Task: estimate the PBEsol+DMFT result for the (100) surface plane of CrIr2Rh [I4/mmm] (3.8 Å thick layer).
Answer: calculated electronic band gap 0.00 eV

Task: estimate the PBEsol+DMFT result for the (110) surface plane of WMnFeAl [F-43m] (8.2 Å thick layer).
Answer: calculated electronic band gap 0.00 eV

Task: estimate the N12 result for PbGeTeO6 [P312].
Answer: calculated electronic band gap 2.36 eV

Q: What does HSE06+D3(BJ) give for PdNb2S4Se2 [C2/m]?
A: The calculated electronic band gap is 0.00 eV.

Q: What does HSE06 hybrid DFT give for Na2Lu2SO3 [C2] (remark: doubtful: the cell's symmetry or starting geometry may have kept it from a lower structure)?
A: The calculated electronic band gap is 4.67 eV.

Task: estimate the GAM result for the (10-10) surface plane of WCo5 [P-62m] (15.1 Å thick layer).
Answer: calculated electronic band gap 0.00 eV

Task: estimate the HSE06 hybrid DFT result for ScZr2Zn6 [P6/mmm].
Answer: calculated electronic band gap 0.00 eV

Q: What does HSEsol give for ScCu4P2 [R-3m]?
A: The calculated electronic band gap is 0.00 eV.

Task: estimate the SCAN0 result for Sb4SeSTe4 [Pm].
Answer: calculated electronic band gap 0.89 eV

In the lab, bulk BaBi2O6 (P-31m) shows an optical gap of 2.6 eV (diffuse reflectance).
Task: estimate the HSE06 hybrid DFT result for the (010) surface plane of BaBi2O6 [Fddd] (6.1 Å thick layer).
Answer: calculated electronic band gap 2.81 eV

Q: What does r2SCAN meta-GGA give for ordered Ba0.5Sr0.5Al [Cmcm]?
A: The calculated electronic band gap is 0.00 eV.

Q: What does HISS give for the (110) surface plane of Sc4WRu5 [P4/mmm] (4.4 Å thick layer)?
A: The calculated electronic band gap is 0.00 eV.

Measurements on Li2GeO3 (phase not stated) find an optical gap of 6.0 eV (approximate value, photoluminescence).
Task: estimate the HSE06 hybrid DFT result for Li2GeO3 [Imm2].
Answer: calculated electronic band gap 4.78 eV

Task: estimate the HSEsol result for the (110) surface of Ti4CoZn3 [P4/mmm] (10.7 Å film).
Answer: calculated electronic band gap 0.00 eV

Q: What does HSE06 hybrid DFT give for LiUN2 [I4_1/amd] (remark: doubtful)?
A: The calculated electronic band gap is 1.86 eV.

Q: What does DFT (PBEsol) give for the (100) surface plane of CaTi2WO8 [C2/m] (7.0 Å thick layer)?
A: The calculated electronic band gap is 2.63 eV.